According to r2SCAN, the cadmium nickel oxide CdNiO2 (space group R-3m) has a volume of 11 Å³/atom.

According to r2SCAN, the gallium carbide Ga7C (space group P-1) has a volume of 19 Å³/atom.